Simulation summary

* Rb in Im-3m, +1% uniaxial strain along [001]: GGA-PBEsol density of states within about 0.2 eV of the Fermi level 0.888 states/eV per atom, mean Fermi velocity 7.295 10⁵ m/s, energy relative to the unstrained cell -0.037 meV/atom, uniaxial stress, positive in tension -0.017 GPa